Simulation summary

compound, symmetry, system, functional, E_f [eV]
TiNbAu, P4/nmm, "Au_Nb^{0} defect, 24-atom cell, μi = μi(pure element)", r2SCAN meta-GGA, -0.31